{"compound": "monoclinic As2Se3", "space_group": "P21/c", "system": "P on Se's site, on the 4e site with 2 As neighbours at a mean 2.41 Å", "method": "r2SCAN+rVV10", "minimum P–Se interatomic distance in charge state +1 [angstrom]": 2.29, "P dopant offset from the lattice site at q = +1 [angstrom]": 0.37, "minimum P–As interatomic distance in charge state 0 [angstrom]": 2.33, "P dopant offset from the lattice site at q = 0 [angstrom]": 0.48, "minimum P–As interatomic distance in charge state -1 [angstrom]": 2.29, "P dopant offset from the lattice site at q = -1 [angstrom]": 0.40}
{"compound": "wurtzite CdSe", "system": "P interstitial defect (Pᵢ)", "method": "DD-RSH-CAM", "remark": "this charge state isn't settled", "minimum P–Se interatomic distance in charge state +3 [angstrom]": 2.30, "minimum P–Se interatomic distance in charge state +1 [angstrom]": 2.31, "minimum P–Se interatomic distance in charge state 0 [angstrom]": 2.19, "minimum P–Se interatomic distance in charge state -1 [angstrom]": 2.26}